1. Cu$_{6}$Au$_{5}$In in Cmmm: DFT-r2SCAN ε$_{1}$ at 633 nm -12, optical dielectric constant (imaginary part, 633 nm) 4.6
2. YNiGaGe2 in Cmmm: DFT-r2SCAN ε$_{1}$ at 633 nm 8.2, optical dielectric constant (imaginary part, 633 nm) 19
3. La$_{6}$RuIr$_{2}$Pd in R3: DFT-r2SCAN ε$_{1}$ at 633 nm 4.0, optical dielectric constant (imaginary part, 633 nm) 18
4. Ba$_{2}$Pd$_{3}$Au in R$\bar{3}$m: DFT-r2SCAN ε$_{1}$ at 633 nm 3.6, optical dielectric constant (imaginary part, 633 nm) 17
5. CrPt2Zn in I4/mmm: DFT-r2SCAN ε$_{1}$ at 633 nm -2.7, optical dielectric constant (imaginary part, 633 nm) 46
6. TaRu$_{3}$P$_{2}$ in Pmc2$_{1}$: DFT-r2SCAN ε$_{1}$ at 633 nm 13, optical dielectric constant (imaginary part, 633 nm) 30
7. Ho$_{5}$Ni$_{2}$Sb in I4/mcm: DFT-r2SCAN ε$_{1}$ at 633 nm -1.8, optical dielectric constant (imaginary part, 633 nm) 17
8. Sc$_{3}$PtGa$_{3}$Ge$_{2}$ in P$\bar{6}$2m: DFT-r2SCAN ε$_{1}$ at 633 nm 13, optical dielectric constant (imaginary part, 633 nm) 23